Calculated properties

r2SCAN+rVV10 predicts that the band of the bend of OH bonded to Si (mixed with the rock of CH3 bonded to N; antisymmetric N-C stretch of CH3 bonded to N; the higher in wavenumber of 2 such; one mode per cell) at the reacting site before the step O-H* + O-SiMe2(NMe2)* → (O)2SiMe2* + HNMe2 (earlier: SiMe2(NMe2)2 binds at O-H and loses NMe2 as HNMe2) on a-SiO₂ terminated by OH at an areal density of 4.1 nm⁻² (1.5 nm² surface cell) (remark: not checked against measurements; one small patch, and a learned potential made the glass) has an infrared band strength per cell for out-of-plane polarisation of 0.1 km/mol.